Computed values

When (100) cleavage with Bi replacing Mo atoms at the fracture plane in Mo (space group Im-3m) (2.52 Bi atoms/nm² (1 per 4 primitive surface cells), charge-neutral supercell, cleaved between atomic layers 1.58 Å apart) is calculated with RPBE on rescaled r²SCAN geometries (remark: not checked against measurements; may be of another magnetic state), the change in the work of rigid separation from the pure host value, per bismuth atom is -3.74 eV, the σ$_{max}$ of the rigid traction–separation curve (estimated at the r²SCAN peak position) is 28.9 GPa and the relative change in peak traction compared with the pure crystal, estimated at the r2SCAN peak opening is -22.2 %.